Sc4IrBi2 (space group C2/c), Pt_Ir center, 1 of 4 replaced
functional: SevenNet-l3i5 (machine-learned potential)
substitutional energy: -0.23 eV

Ta3RhCo8 (space group P2/m), Sc_Ta center (next to 12 Co), 1 of 6 replaced
functional: optPBE-vdW
remark: doubtful: it includes the strain energy of another functional's geometry
substitutional energy: 0.51 eV